At the r²SCAN+rVV10 level, a shorted capacitor of polar (Pca21) ZrO2 (111) between Ru(0001) electrodes (4 cation planes thick, hcp Ru strained to fit the film, abrupt single-domain model, polarization counted from cubic fluorite) (remark: not checked against measurements) shows a second in-plane principal strain ε2 of the electrode lattice-matched to the film (tension positive) of 0.4 % and a maximum in-plane principal strain applied to the electrode to match the film (positive for tension) of 3.1 %.

At the r²SCAN+rVV10 level, a wurtzite-type Al0.67Sc0.33N(0001) capacitor with Ti-terminated TiN(111) electrodes at zero bias (rock-salt TiN contacts strained to fit a film 8 cation layers thick, ordered alloy with the less common cation in zigzag chains, single polarization domain) (remark: not checked against measurements) shows a second in-plane principal strain ε2 of the electrode lattice-matched to the film (tension positive) of -5.6 % and a maximum in-plane principal strain applied to the electrode to match the film (positive for tension) of -5.1 %.

According to r²SCAN+rVV10, the Ru/o-HfO2/Ru stack in short circuit ((001)-oriented Pca2_1 film, (0001)-oriented metal) (thickness 8 cation layers, hcp-Ru strained to the film's in-plane lattice, single domain, abrupt interfaces, cubic fluorite as the polarization reference) (remark: not checked against measurements) has a second in-plane principal strain ε2 of the electrode lattice-matched to the film (tension positive) of -6.4 % and a maximum in-plane principal strain applied to the electrode to match the film (positive for tension) of 2.2 %.

At the r²SCAN+rVV10 level, a metal-ferroelectric-metal stack of (001)-oriented P4mm PbTiO3 and Pt(001) electrodes at zero bias (16 cation planes thick, ending in TiO2 below and PbO above, fcc Pt strained to fit the film, abrupt single-domain model) (remark: not checked against measurements) shows a second in-plane principal strain ε2 of the electrode lattice-matched to the film (tension positive) of -1.4 % and a maximum in-plane principal strain applied to the electrode to match the film (positive for tension) of -1.4 %.

According to r²SCAN+rVV10, a wurtzite-phase Al0.67Sc0.33N(0001) layer between two tantalum (110) contacts held at the same potential (8 cation planes thick, ordered alloy with zigzag chains of the rarer cation, bcc Ta strained to fit the film, single domain) (remark: not checked against measurements) has a second in-plane principal strain ε2 of the electrode lattice-matched to the film (tension positive) of 2.8 % and a maximum in-plane principal strain applied to the electrode to match the film (positive for tension) of 5.2 %.

At the r²SCAN+rVV10 level, a (001)-oriented SrRuO3/P4mm-BaTiO3/SrRuO3 heterostructure with SrO-terminated electrodes under short-circuit boundary conditions (tFE = 17 cation layers, TiO2-terminated, film strain εxx = εyy = -2%, cubic perovskite SrRuO3 strained to the FE lattice, sharp interfaces, single domain) (remark: not checked against measurements) shows a second in-plane principal strain ε2 of the electrode lattice-matched to the film (tension positive) of -0.9 % and a maximum in-plane principal strain applied to the electrode to match the film (positive for tension) of -0.9 %.

At the r²SCAN+rVV10 level, a shorted capacitor of tetragonal (P4mm) BaTiO3 (001) between Rh-ended RhAl(001) electrodes (17 cation planes thick, ending in BaO, CsCl-type RhAl strained to fit the film, abrupt single-domain model) (remark: not checked against measurements) shows a second in-plane principal strain ε2 of the electrode lattice-matched to the film (tension positive) of -5.7 % and a maximum in-plane principal strain applied to the electrode to match the film (positive for tension) of -5.7 %.

At the r²SCAN+rVV10 level, a shorted capacitor of polar (Pca21) Hf0.5Zr0.5O2 (001) between Mo(110) electrodes (8 cation planes thick, ordered alloy, bcc Mo strained to fit the film, abrupt single-domain model, polarization counted from cubic fluorite) (remark: not checked against measurements) shows a second in-plane principal strain ε2 of the electrode lattice-matched to the film (tension positive) of 0.7 % and a maximum in-plane principal strain applied to the electrode to match the film (positive for tension) of 2.6 %.